crystal; symmetry; system; theory; remark; result
Pt2NiAl3; P4/mmm; -; r2SCAN; -; "N(E) within ~0.4 eV of EF 0.347 states/eV per atom; Voigt–Reuss–Hill shear modulus 44.23 GPa; Young's modulus (Voigt–Reuss–Hill average) 123.3 GPa; elastic stiffness constant C11 204.8 GPa; elastic stiffness constant C12 181.1 GPa; elastic stiffness constant C13 189.7 GPa"
Cd7 Se5 Te3 Zn1; Pm; As(Se) center (site 2 of 5), substituted fraction x = 1/10; EV93; doubtful; "M_tot per cell 0.360 μ_B; max. atomic spin moment ms 0.091 μ_B"